First-principles data

compound & space group & system & functional & remark & result & measured \\
\hline
In2O3 & P3121 & - & HSE06+D3(BJ) & - & theoretical smallest direct gap 1.808 eV & In2O3 (cubic, Ia-3): band gap 2.8 eV (direct) \\
PdNiGeSi & Pmn21 & As substituting for Si, 1 in 8 & SevenNet-0 (machine-learned potential) & doubtful: it relaxed to a cell whose proportions differ from the given one's by over 8% & substitution energy 0.66 eV & - \\